With r2SCAN, we obtain for the (010) face of lithium aluminum diselenide (Pna21, no. 33) a surface energy of 0.50 J/m².

Calculations on hexagonal Pd$_{2}$Ge(30-32) surface with RPBE yield a surface energy of 0.96 J/m².

With r²SCAN+rVV10, we obtain for the (100) surface of CdBeSe2 (Pna21) a surface energy of 0.51 J/m².

With r²SCAN+U, we obtain for BaMn$_{2}$Fe$_{4}$O$_{11}$(023) surface (Cc) (remark: may be polar) a surface energy of 1.35 J/m².

With r2SCAN, we obtain for pyrochlore yttrium zirconate(110) surface a surface energy of 1.34 J/m².

Calculations on the (130) surface of Bi3SnS6 (Cmc21) with r²SCAN+rVV10 yield a surface energy of 0.38 J/m².

Calculations on the (010) facet of SrLaO$_{2}$(O$_{2}$) (Cm) with r²SCAN+rVV10 yield a surface energy of 0.89 J/m².

With r²SCAN+rVV10, we obtain for In$_{4}$Sb$_{3}$As(110) surface (P-43m) a surface energy of 0.57 J/m².

With r2SCAN, we obtain for the (210) surface of Al12Pb (I4/mmm) a surface energy of 0.84 J/m².

Calculations on the (011) surface of CoOs (Pmma) with r2SCAN yield a surface energy of 2.70 J/m².

With r²SCAN+rVV10, we obtain for the (213) surface of PbPo2 (I4/mcm) a surface energy of 0.38 J/m².

Calculations on La$_{3}$Mn$_{2}$Sb$_{3}$O$_{14}$(11-20) surface (R-3m) with r²SCAN+U (remark: may be polar) yield a surface energy of 1.17 J/m².

With r2SCAN, we obtain for the (100) facet of cooperite (platinum monosulfide) a surface energy of 1.10 J/m².

With r2SCAN, we obtain for the (10-1) surface of Hf3Ni7 (P-1) (no spin) a surface energy of 2.40 J/m².

With r2SCAN, we obtain for the (101) surface of BaBiO(BO3) (Pnma) a surface energy of 0.30 J/m².

With r2SCAN, we obtain for post-spinel CdRh$_{2}$O$_{4}$(100) surface a surface energy of 1.42 J/m².